DFT results

Task: estimate the r²SCAN+rVV10 result for NbPb<sub>7</sub>S<sub>2</sub> (space group P-6m2) (wavelength: 633, thickness: 10).
Answer: least plasma energy over polarisations 3.46 eV, reflectance at 633 nm 67 %, plasmonic quality −ε1/ε2 at 633 nm 0.59, lightness L* 84, redness a* 1 and yellowness b* -1